Computed values

Within r2SCAN+rVV10//PBE0-D3(BJ), the gas-phase reaction Al(acac)I2 → Al(CH3C(O)CHC(CH2)O)I2 + H (acac: acetylacetonate) (remark: not checked against measurements) is found to have an enthalpy of reaction at 298 K of 369.3 kJ/mol.
An O atom (bonded to 1 In, 1 Ga and 1 Zn; 3.73 Å from the defect) at an O vacancy holding two H (charge 0; as two H on metals; the missing O was bonded to 2 Ga and 1 Zn; nearest metals Zn at 1.8 Å, Ga at 2.0 Å, Ga at 2.2 Å, In at 3.6 Å and Zn at 3.7 Å) in a-InGaZnO4 (cooling rate 270 K/ps) was studied in r2SCAN meta-GGA (remark: not checked against measurements; a learned potential made the glass; includes a lasting rearrangement of the glass; with the core hole its sign may differ), where its initial-state oxygen 1s core-electron binding energy minus its mean value in the film without defects equals 0.18 eV and its O 1s binding energy shift in the initial-state approximation, relative to the same atom without the defect equals -0.08 eV.
the aqueous Zr(OH)3-OZr(OH)3 + HCl reaction (Zr–O cleavage, ZrO2 cluster model) (pathway with the new ligand coordinating to the metal first, 3 additional explicit waters, preformed etchant complex at 1 mol/L) was studied in ωB97M-V/C-PCM//B3LYP-D4 (remark: this method missed its lab check; the change with temperature is unreliable; the metal has fewer neighbors than in many solids, so may react far more easily than its film; the metal may hold too few waters; ωB97M-V's barriers on metals are below measured ones; forms with a further bridge, which can be much lower, were left out), where its log10 k (Eyring, per bond, k in s⁻¹, 80 °C, 1 M preassociated etchant) equals 3.8.
Within ωB97M-V//PBE0-D3(BJ), the gas-phase reaction SnH3(NCO) → SnH2 + HNCO (remark: not checked against measurements) is found to have an enthalpy of reaction at 298 K of 119.9 kJ/mol, a G(products) − G(reactants) at 298 K and 1 bar of 79 kJ/mol, a G(products) − G(reactants) at 500 K and 1 bar of 50 kJ/mol and a G(products) − G(reactants) at 700 K and 1 bar of 21 kJ/mol.
thermal ALD of RhAl on Al/Rh-terminated RhAl(110) from RhCp(CO)2, then AlH(CH3)2 (doses: 10 Pa for 2 s then 100 Pa for 10 s, with 5 s purges) was studied in a mean-field microkinetic model on optB88-vdW//rev-vdW-DF2 (worse than guessing on published processes) (remark: this model missed its lab check; the model has no sink for the precursor's carbon, so any that stays limits growth; no growth of RhAl, with solid C favoured; that may be false, as this functional puts deposition too far uphill), where its net number of Al atoms deposited per unit area per cycle at 100 °C equals 0.00 atoms/nm² and its net number of Rh atoms deposited per unit area per cycle at 100 °C equals 0.00 atoms/nm².
cleavage of the WO2(NH2)–NH2 bond in gas-phase WO2(NH2)2 was studied in PBE0-D3(BJ)//ωB97X-D3(BJ) (remark: not checked against measurements), where its bond dissociation energy D_0 equals 4.28 eV.
A C atom (bonded to H and 2 C; one of 2 alike) of gaseous bis(acetylacetonato)nickel (Ni(acac)2) (gas phase, single molecule) was studied in r2SCAN on r2SCAN+rVV10 geometries, where its Bader charge on C in the ground state equals 0.02 e and its net Bader charge of the core-ionized carbon atom, core-hole charge included equals -1.27 e.
C on Si's site next to interstitial Li in alpha-quartz SiO2 (P3221) (charge 0, C1 symmetry) was studied in PBEsol at r2SCAN's lattice, where its average C–O bond length over 2 bonds to the defect C equals 1.346 Å.
Within ωB97M-V//ωB97X-D3(BJ), the ligand-exchange pathway from SiCl4 + Zn(C2H5)2 to SiCl3CH2CH3 + Zn(C2H5)Cl in the gas phase (remark: not checked against measurements) is found to have a ΔH_rxn at 298 K of -103.1 kJ/mol, a reaction Gibbs free energy (T = 100 °C, p = 1 bar) of -106.8 kJ/mol, a reaction Gibbs free energy (T = 200 °C, p = 1 bar) of -107.8 kJ/mol, a reaction Gibbs free energy (T = 300 °C, p = 1 bar) of -108.8 kJ/mol and a reaction Gibbs free energy (T = 400 °C, p = 1 bar) of -109.8 kJ/mol.
Within harmonic transition-state theory on RPBE//rev-vdW-DF2, the reaction Co(CH2CHCH2)(CO)* → Co(CO)* + CH2CHCH2* on Co/Si-terminated CoSi(100) (remark: the saddle has no imaginary mode on a rigid slab) is found to have a base-10 logarithm of the forward reaction rate constant in s⁻¹ at 200 °C of 4.7, a base-10 logarithm of the forward reaction rate constant in s⁻¹ at 300 °C of 6.3, a base-10 logarithm of the forward reaction rate constant in s⁻¹ at 400 °C of 7.4 and a log₁₀(k_−1/s⁻¹), reverse step, per site with θ = 1 for each reacting adsorbate, T = 300 °C of 8.1.
Si(OH)2⁺ formation from gas-phase SiCl(OH)2 (e⁻ + SiCl(OH)2 → Si(OH)2⁺ + Cl + 2e⁻) was studied in r2SCAN-D4//ωB97X-D3(BJ) (remark: not checked against measurements), where its thermochemical threshold at 0 K equals 11.84 eV.
Within ωB97M-V//ωB97X-D3(BJ), gaseous NiCl2(NHMe2) (name: dichloro(dimethylamine)nickel) (remark: not checked against measurements; a ground state's spin is unsure) is found to have an adiabatic ionisation energy (cation relaxes to weakly associated fragments) of 9.35 eV.